Computed values

LuS, (001) film, about 11 Å thick, with Zr for the outermost Lu
functional: PBE
mean density of states in a window of roughly ±0.2 eV centred on EF: 0.532 states/eV per atom

L12 ScAl3 (space group Pm-3m), neutral Sc vacancy, 32-atom cell, Sc-rich
functional: PBEsol
defect formation energy: 2.57 eV